{"compound": "tetragonal PdO", "method": "derived from the RPA on formation and cohesion (on r²SCAN's orbitals)", "formation energy per oxygen atom in the random phase approximation [eV]": -1.13}
{"compound": "Al2GeO5", "space_group": "No. 63", "method": "derived from the RPA on formation and cohesion (on r²SCAN's orbitals)", "formation energy per oxygen atom in the random phase approximation [eV]": -4.46}
{"compound": "WHfO4", "space_group": "No. 12", "method": "derived from the RPA on formation and cohesion (on r²SCAN's orbitals)", "formation energy per oxygen atom in the random phase approximation [eV]": -4.12}
{"compound": "BaGe2O5", "space_group": "Cmce", "method": "derived from the RPA on formation and cohesion (on r²SCAN's orbitals)", "formation energy per oxygen atom in the random phase approximation [eV]": -3.69}